Calculated properties

crystal; case; functional; remark; result
gaseous Y(OSiMe3)3; -; PBE0-D3(BJ); -; "electric dipole moment 0.49 D; energy of the highest occupied molecular orbital -7.59 eV; calculated E_LUMO − E_HOMO 5.88 eV; zero-point vibrational correction 902.3 kJ mol⁻¹; standard molar entropy at 298 K 827 J/(mol K); ω of the strongest IR band (harmonic) 958 cm-1"
gaseous NbMe2; name: dimethylniobium; ωB97M-V without VV10//ωB97X-D3(BJ); -; μ 0.92 D
gaseous ZrF4; name: zirconium tetrafluoride; ωB97M-V without VV10//ωB97X-D3(BJ); -; μ 0.00 D
isolated N⁰–Sb⁰ atom pair; lowest electronic state found, positive when Sb carries the partial positive charge; scalar-relativistic r²SCAN; -; "dipole moment with the atoms 1.6 Å apart 3.37 D; dipole moment with the atoms 1.8 Å apart 3.61 D"
gaseous [MoH4]2; -; PBE0-D3(BJ); -; "electric dipole moment 0.90 D; energy of the highest occupied molecular orbital -7.06 eV; calculated E_LUMO − E_HOMO 3.95 eV; zero-point vibrational correction 143.6 kJ mol⁻¹; standard molar entropy at 298 K 341 J/(mol K); ω of the strongest IR band (harmonic) 1816 cm-1"
gaseous Sn(dmamp)2; name: bis(1-dimethylamino-2-methyl-2-propoxo)tin; ωB97M-V without VV10//ωB97X-D3(BJ); -; μ 0.84 D
isolated P⁰–Se⁰ atom pair; lowest electronic state found, positive when Se carries the partial positive charge; scalar-relativistic r²SCAN; -; "dipole moment with the atoms 1.8 Å apart 0.34 D; dipole moment with the atoms 2 Å apart -0.06 D"
gaseous Sn(OMe); name: methoxotin; ωB97M-V without VV10//ωB97X-D3(BJ); -; μ 1.24 D
gaseous EtCpH; name: 1-ethylcyclopentadiene; ωB97M-V without VV10//ωB97X-D3(BJ); -; "μ 0.77 D; average static electronic dipole polarizability 12.4 Å^3"
isolated Zr⁰–Re⁰ atom pair; lowest electronic state found, positive when Re carries the partial positive charge; scalar-relativistic r²SCAN; -; "dipole moment with the atoms 0.8 Å apart -3.06 D; dipole moment with the atoms 0.9 Å apart -2.34 D; dipole moment with the atoms 1 Å apart -2.63 D; dipole moment with the atoms 1.1 Å apart -3.10 D; dipole moment with the atoms 1.2 Å apart -3.48 D; dipole moment with the atoms 1.3 Å apart -3.70 D"
isolated Na⁰–Mg⁰ atom pair; lowest electronic state found, positive when Mg carries the partial positive charge; scalar-relativistic r²SCAN; -; "dipole moment with the atoms 2.4 Å apart -1.19 D; dipole moment with the atoms 2.6 Å apart -1.38 D; dipole moment with the atoms 2.8 Å apart -1.49 D; dipole moment with the atoms 3 Å apart -1.53 D"
gaseous TaCl4(dmae); dmae: 2-dimethylaminoethoxo; PBE0-D3(BJ); -; "electric dipole moment 6.67 D; energy of the highest occupied molecular orbital -8.17 eV; calculated E_LUMO − E_HOMO 5.34 eV; zero-point vibrational correction 400.2 kJ mol⁻¹; standard molar entropy at 298 K 509 J/(mol K); ω of the strongest IR band (harmonic) 1150 cm-1"
gaseous Cu(dmp); dmp: 3-dimethylaminopropyl; PBE0-D3(BJ); -; "electric dipole moment 3.66 D; energy of the highest occupied molecular orbital -4.68 eV; calculated E_LUMO − E_HOMO 3.73 eV; zero-point vibrational correction 437.5 kJ mol⁻¹; standard molar entropy at 298 K 389 J/(mol K); ω of the strongest IR band (harmonic) 2981 cm-1"
gaseous SiO; name: silicon monoxide; ωB97M-V without VV10//ωB97X-D3(BJ); -; μ 3.36 D
gaseous MgF(OH); name: fluoro(hydroxo)magnesium; ωB97M-V without VV10//ωB97X-D3(BJ); -; μ 1.94 D
isolated Cd⁰–Hf⁰ atom pair; lowest electronic state found, positive when Hf carries the partial positive charge; scalar-relativistic r²SCAN; -; "dipole moment with the atoms 0.9 Å apart 4.11 D; dipole moment with the atoms 1 Å apart 4.20 D; dipole moment with the atoms 1.1 Å apart 4.36 D; dipole moment with the atoms 1.2 Å apart 4.53 D; dipole moment with the atoms 1.3 Å apart 3.21 D; dipole moment with the atoms 1.4 Å apart 3.37 D"
gaseous C3F3; name: trifluoropropargyl radical; ωB97M-V without VV10//ωB97X-D3(BJ); -; μ 0.09 D
gaseous InH2(OMe); -; PBE0-D3(BJ); -; "electric dipole moment 1.66 D; energy of the highest occupied molecular orbital -7.33 eV; calculated E_LUMO − E_HOMO 5.77 eV; zero-point vibrational correction 138.8 kJ mol⁻¹; standard molar entropy at 298 K 317 J/(mol K); ω of the strongest IR band (harmonic) 516 cm-1"
gaseous SiCl2F2; -; PBE0-D3(BJ); -; "dipole moment μ 0.69 D; HOMO level -9.94 eV; calculated frontier orbital energy gap 9.39 eV; vibrational energy at 0 K 26.0 kJ mol⁻¹; standard molar entropy at 298 K 323 J/(mol K)"
isolated Kr⁰–Ir⁰ atom pair; lowest electronic state found, positive when Ir carries the partial positive charge; scalar-relativistic r²SCAN; -; "dipole moment with the atoms 0.35 Å apart -2.56 D; dipole moment with the atoms 0.4 Å apart -3.93 D; dipole moment with the atoms 0.45 Å apart -2.13 D; dipole moment with the atoms 0.5 Å apart -0.19 D; dipole moment with the atoms 0.6 Å apart 2.13 D; dipole moment with the atoms 0.7 Å apart 1.89 D"
isolated In⁰–Te⁰ atom pair; lowest electronic state found, positive when Te carries the partial positive charge; scalar-relativistic r²SCAN; -; "dipole moment with the atoms 0.35 Å apart -0.69 D; dipole moment with the atoms 0.4 Å apart -0.83 D; dipole moment with the atoms 0.45 Å apart -0.86 D; dipole moment with the atoms 0.5 Å apart -0.67 D; dipole moment with the atoms 0.6 Å apart -1.03 D; dipole moment with the atoms 0.7 Å apart 1.20 D"
gaseous GeH3(NiPr2); -; PBE0-D3(BJ); -; "electric dipole moment 0.75 D; energy of the highest occupied molecular orbital -5.97 eV; calculated E_LUMO − E_HOMO 5.73 eV; zero-point vibrational correction 572.9 kJ mol⁻¹; standard molar entropy at 298 K 444 J/(mol K); ω of the strongest IR band (harmonic) 2076 cm-1"
gaseous CrCp2; -; PBE0-D3(BJ); a ground state's spin is unsure; "electric dipole moment 0.00 D; energy of the highest occupied molecular orbital -4.32 eV; calculated E_LUMO − E_HOMO 3.59 eV; zero-point vibrational correction 440.5 kJ mol⁻¹; standard molar entropy at 298 K 405 J/(mol K); ω of the strongest IR band (harmonic) 786 cm-1"
gaseous InMe2; -; PBE0-D3(BJ); -; "electric dipole moment 0.25 D; energy of the highest occupied molecular orbital -4.88 eV; calculated E_LUMO − E_HOMO 2.68 eV; zero-point vibrational correction 181.3 kJ mol⁻¹; standard molar entropy at 298 K 340 J/(mol K); ω of the strongest IR band (harmonic) 467 cm-1"